First-principles data

1T-SnSSe, sheet, thickness 1 layer
functional: PBE+D3(BJ)
mean distance to the nearest neighbour: 2.641 Å
height between the outermost atoms: 3.085 Å
lattice constant a: 3.744 Å

MnBi2Se2Te2 [R3m], sheet, 1 layer
functional: rev-vdW-DF2
mean distance to the nearest neighbour: 2.881 Å
height between the outermost atoms: 10.51 Å
lattice constant a: 4.177 Å

PbAg, (110) film, roughly 13 Å in thickness, outermost Ag sites occupied by Li
functional: PBE
mean distance to the nearest neighbour: 3.066 Å
height between the outermost atoms: 10.03 Å
distance from a replaced site to the nearest atom of the rest of the film: 3.062 Å

Mo2W2SeS3Te4, sheet
functional: r2SCAN
mean distance to the nearest neighbour: 2.526 Å
height between the outermost atoms: 3.525 Å
lattice constant a: 6.768 Å
lattice constant b: 11.73 Å
mean distance from S to its 3 nearest neighbours: 2.430 Å
mean distance from Se to its 3 nearest neighbours: 2.565 Å

HfTiO4 [C2/m], (100) surface, 10.0 Å film
functional: PBEsol
mean distance to the nearest neighbour: 1.963 Å
distance between the film's outermost nuclei: 8.867 Å
shortest distance between two atoms: 1.908 Å

PdHg, (110) film, about 11 Å thick, with Zn for the outermost Hg
functional: LDA
mean distance to the nearest neighbour: 2.680 Å
height between the outermost atoms: 8.086 Å
distance from a replaced site to the nearest atom of the rest of the film: 2.609 Å

TlI [Cmcm], sheet, 3 layers
functional: rev-vdW-DF2
mean distance to the nearest neighbour: 3.315 Å
height between the outermost atoms: 16.55 Å
mean spacing of the layers: 6.471 Å

B33 NiZr (010) surface [Cmcm, #63], 4.9 Å thick
functional: PBEsol
mean distance to the nearest neighbour: 2.577 Å
distance between the film's outermost nuclei: 2.607 Å
shortest distance between two atoms: 2.523 Å

tetragonal Sc4YN5 (001) surface [I4/m, #87], 4.6 Å thick
functional: PBE
mean distance to the nearest neighbour: 2.151 Å
distance between the film's outermost nuclei: 2.621 Å
shortest distance between two atoms: 2.115 Å

orthorhombic ZrP2 (010) surface [Pnma, #62], 3.5 Å thick
functional: PBEsol
mean distance to the nearest neighbour: 2.330 Å
distance between the film's outermost nuclei: 2.055 Å
shortest distance between two atoms: 2.212 Å

rhombohedral AgLiF2 (10-10) surface [R-3m, #166], 3.4 Å thick
functional: PBEsol
mean distance to the nearest neighbour: 1.909 Å
distance between the film's outermost nuclei: 2.838 Å
shortest distance between two atoms: 1.781 Å

rock-salt NaBr (001) surface [Fm-3m, #225], 15.1 Å thick
functional: PBE
mean distance to the nearest neighbour: 2.982 Å
distance between the film's outermost nuclei: 12.18 Å
shortest distance between two atoms: 2.939 Å

LaScTe3 [P3m1], sheet, 3 layers
functional: PBE+D3(BJ)
mean distance to the nearest neighbour: 2.884 Å
height between the outermost atoms: 28.58 Å
mean spacing of the layers: 10.58 Å

monoclinic SnGe3Te4 (010) surface [Cm, #8], 8.4 Å thick
functional: PBEsol
mean distance to the nearest neighbour: 2.801 Å
distance between the film's outermost nuclei: 6.628 Å
shortest distance between two atoms: 2.768 Å

monoclinic SiO2 (010) surface [Cc, #9], 4.4 Å thick
functional: PBE
mean distance to the nearest neighbour: 1.638 Å
distance between the film's outermost nuclei: 2.278 Å
shortest distance between two atoms: 1.618 Å

Hf2ZrSe4S2, sheet
functional: PBEsol
mean distance to the nearest neighbour: 2.581 Å
height between the outermost atoms: 3.236 Å
lattice constant a: 3.683 Å
lattice constant b: 19.10 Å
mean distance from Se to its 3 nearest neighbours: 2.664 Å
mean distance from S to its 3 nearest neighbours: 2.529 Å

PdNiSi2 [Pmmn], (010) surface, 9.9 Å film
functional: r2SCAN
mean distance to the nearest neighbour: 2.349 Å
distance between the film's outermost nuclei: 8.238 Å
shortest distance between two atoms: 2.278 Å

K2NiF4-type PbBa2O4 (001) surface, 19.9 Å thick
functional: PBEsol
mean distance to the nearest neighbour: 2.289 Å
distance between the film's outermost nuclei: 17.46 Å
shortest distance between two atoms: 2.121 Å

CdHgSTe [R3m], (11-20) surface, 4.4 Å film
functional: PBEsol
mean distance to the nearest neighbour: 2.535 Å
distance between the film's outermost nuclei: 3.023 Å
shortest distance between two atoms: 2.466 Å

FeB4 [Pnnm], (010) surface, 7.9 Å film
functional: PBE
remark: doubtful
mean distance to the nearest neighbour: 1.744 Å
distance between the film's outermost nuclei: 7.335 Å
shortest distance between two atoms: 1.622 Å

tetragonal In2PAs (110) surface [I-42d, #122], 4.3 Å thick
functional: PBE
mean distance to the nearest neighbour: 2.549 Å
distance between the film's outermost nuclei: 2.834 Å
shortest distance between two atoms: 2.514 Å

monoclinic Mo2TaS5Se [Cm, #8], sheet, 2-layer slab
functional: PBE+D3(BJ)
mean distance to the nearest neighbour: 2.425 Å
height between the outermost atoms: 9.270 Å
mean spacing of the layers: 5.963 Å

trigonal Sc3C2F (11-20) surface [P-3m1, #164], 8.3 Å thick
functional: PBEsol
mean distance to the nearest neighbour: 2.157 Å
distance between the film's outermost nuclei: 6.452 Å
shortest distance between two atoms: 2.066 Å

tetragonal RuTiO4 (100) surface [P-421m, #113], 9.3 Å thick
functional: PBE
mean distance to the nearest neighbour: 1.872 Å
distance between the film's outermost nuclei: 9.211 Å
shortest distance between two atoms: 1.811 Å